Computed values

InP, (110) surface slab, approximately 12 Å thick
functional: LDA
electron affinity: 4.28 eV

orthorhombic Al3As2Sb [Imm2]
functional: PBEsol
theoretical widest gap near the Fermi level: 0.954 eV
theoretical gap between filled and empty levels: 0.954 eV